First-principles data

Q: What does DFT (PBEsol) give for HfTiSn$_{2}$C$_{4}$ (P3m1)?
A: The V/N is 15 Å³ per atom.

Q: What does rev-vdW-DF2+SOC give for ScZrMn4 (F-43m)?
A: The net spin moment is 0.3 μ_B/atom.

Task: estimate the DFT (r2SCAN) result for ordered Sc$_{0.5}$Ga$_{0.5}$N (C2/m).
Answer: V/N 11 Å³ per atom

Q: What does DFT (PBEsol) give for Ga$_{2}$Si$_{2}$O$_{7}$ (Fd-3m) (in the unit cell of In$_{2}$Si$_{2}$O$_{7}$) (remark: without LO-TO splitting)?
A: The highest phonon wavenumber at q = 0 (without LO–TO splitting) is 807 cm^-1.

Q: What does LDA (VWN) give for SnBiO2Cl (I4mm)?
A: The theoretical min. direct gap is 1.577 eV.

Q: What does HSEsol give for BaCoSO (P2$_{1}$/m)?
A: The net spin moment is 0.0 μ_B/atom.

Task: estimate the DFT (PBEsol) result for Ge$_{3}$C (R-3m).
Answer: E$_{f}$ 0.6 eV per atom

Q: What does DFT (LDA) give for Cd$_{4}$SSe$_{2}$Te (Amm2) (remark: doubtful: the gap is so narrow that the bands may be crossed or inverted)?
A: The theoretical energy band gap is 0.0 eV.